Simulation summary

0.25 ML O(fcc)/Ir(111)-(2×2), surface Ir atom (bonded to 9 Ir, and to P of the adsorbate; 1.1 Å below the adsorbate-free surface's top heavy atom) beside intact adsorbed PH3, adsorbed at a surface density of 0.98 × 10¹⁴ per cm²; r2SCAN ΔSCF on r2SCAN+rVV10 geometries (remark: its lab check passed, but had no case like this; at best metastable, as a reacted form is lower); core-level Ir 4f7/2 binding energy (from the Fermi level, calibrated to one measured line) 60.57 eV; core-level Ir 4f7/2 binding-energy shift (relative to the substrate's own line) -0.24 eV; initial-state part of the Ir 4f7/2 shift (relative to the substrate's own line) -0.50 eV; final-state (screening) part of the Ir 4f7/2 shift (relative to the substrate's own line) 0.26 eV